Sn2CuPdHf [I-4m2] was studied in DFT (r2SCAN), where its lowest optical phonon at the zone centre (negative if imaginary) equals 55.86 cm⁻¹.
Within r2SCAN+D3(BJ), tetragonal NbYO4 [I41/a] (uniaxial strain ∥ [001]: +1.5%) is found to have a lowest optical phonon at the zone centre (negative if imaginary) of 105.1 cm⁻¹, a mean electronic relative permittivity of 4.412, a long-wavelength refractive index (mean over directions) of 2.101 and a birefringence (extraordinary less ordinary index) of -0.059.
Mg2GeO4 [Imma] (uniaxial strain ∥ [001]: +2%) was studied in PET-OMat-S (machine-learned potential), where its lowest optical phonon at the zone centre (negative if imaginary) equals 156.6 cm⁻¹.
Cu2ScMg [Fm-3m] was studied in DFT (r2SCAN), where its lowest optical phonon at the zone centre (negative if imaginary) equals 98.02 cm⁻¹.